Formula & Symmetry & System & Method & Result \\
\hline
AuGe6Pt5Ti5Y & Pmm2 & - & DFT (PBEsol) & mass density 9.88 g/cm^3; energy relative to competing phases 60 meV per atom \\
SiTe2 & P6_3mc & - & r2SCAN+rVV10 & sliding energy barrier 1.39 meV/Å^2; sliding energy barrier (higher value if there are two interlayer gaps) 1.39 meV/Å^2 \\
HfSe5 & Cmcm & - & r2SCAN+D4 & total magnetic moment per atom 0.0 μB per atom \\
BiO6Re2 & C2/c & neutral oxygen vacancy defect, O-rich & DFT (r2SCAN) & ΔE_f 4.0 eV \\